Calculated properties

With r²SCAN ΔSCF on r²SCAN+rVV10 geometries, we obtain for a surface O atom (bonded to Hf, and to Hf of the adsorbate; accepting an H bond from O; 0.1 Å above the adsorbate-free surface's top heavy atom) beside reacted Hf(NMe2)4 (split into C6H18HfN3 (on Hf and O) and C2H7N (with H from the slab, with no bond to the surface)) on OH-terminated m-HfO2(-111) (terminal OH: 2.3 nm⁻², bridging OH: 2.3 nm⁻²) (adsorbed at an areal density of 0.76/nm²) (remark: its lab check passed, but had no case like this; other products may be lower) an O 1s BE (vs. E_vac of the adsorbate-free surface, one-point calibration to experiment) of 534.99 eV, an O 1s binding energy shift relative to the substrate peak of -0.21 eV, an initial-state contribution to the substrate-referenced oxygen 1s binding-energy shift of -0.21 eV and an O 1s final-state shift vs. the substrate line of 0.00 eV.